Cr2LiAsO6 [R3], element: Li | r2SCAN+U | E_hull after complete Li extraction: 186 meV per atom
CrLiSiO4 [Imma], element: Li | r2SCAN+U | E_hull after complete Li extraction: 305 meV per atom
Ni3Li2F12 [P312], element: Li | r2SCAN | E_hull after complete Li extraction: 39 meV per atom
FeMgLiF6 [Cmmm], element: Li | r2SCAN+U | E_hull after complete Li extraction: 91 meV per atom
VLiPO3F4 [P1], element: Li | r2SCAN+U | E_hull after complete Li extraction: 19 meV per atom
LiCoAsO4 [Pnma], element: Li | r2SCAN+U | E_hull after complete Li extraction: 95 meV per atom
FeCaLiF6 [P42nm], element: Li | r2SCAN | E_hull after complete Li extraction: 41 meV per atom
VMgLiF6 [P42nm], element: Li | r2SCAN+U | E_hull after complete Li extraction: 35 meV per atom